Calculated properties

Task: estimate the PBEsol result for wurtzite Al0.67Sc0.33N with Mg on 4.17% of the cation sites and Ti on 4.17% of the cation sites (stress-free, one quasi-random Al28Sc16Ti2Mg2N48 cell) (remark: the same calculation in r2SCAN+rVV10 missed its lab check).
Answer: electromechanical coupling kt² 28.8 %